PBEsol ΔSCF on r²SCAN+rVV10 geometries gives a surface Ga atom (bonded to 3 O, and to N of the adsorbate; 1.1 Å below the adsorbate-free surface's top heavy atom) beside the adsorbed product of the step O-H* + O-Hf(NMe2)3* → (O)2Hf(NMe2)2* + HNMe2 (earlier: Hf(NMe2)4 binds at O-H and loses NMe2 as HNMe2) on amorphous InGaZnO4 with 6.9 OH per nm² (coverage 0.86 per nm²) (remark: its lab check passed, but had no case like this; one small patch, and a learned potential made the glass; the surface is metastable, as it has a lower form; its calibration, in a metal, may not carry over; the product may have lower forms) a Ga 2p3/2 BE (vs. E_vac of the adsorbate-free surface, one-point calibration to experiment) of 1121.89 eV. r²SCAN ΔSCF on r²SCAN+rVV10 geometries gives a surface Ga atom (bonded to 3 N, and to N of the adsorbate; 1.8 Å below the adsorbate-free surface's top heavy atom) beside the adsorbed product of the step NH2* + N2H4 → NHNH2* + NH3 on GaN(10-10) with one NH2 on each surface Ga atom and one H on each surface N atom (coverage 1.01 per nm²) (remark: its lab check passed, but had no case like this; its calibration, in a metal, may not carry over; the product may have lower forms) a Ga 2p3/2 BE (vs. E_vac of the adsorbate-free surface, one-point calibration to experiment) of 1121.13 eV. PBEsol ΔSCF on r²SCAN+rVV10 geometries predicts that a surface Ga atom (bonded to 3 O, and to N of the adsorbate; 0.1 Å below the adsorbate-free surface's top heavy atom) beside intact adsorbed pyridine on β-Ga2O3 (010) surface without adsorbates (coverage 0.73 per nm²) (remark: its lab check passed, but had no case like this; the surface is metastable, as it has a lower form; its calibration, in a metal, may not carry over) has a Ga 2p3/2 BE (vs. E_vac of the adsorbate-free surface, one-point calibration to experiment) of 1122.83 eV.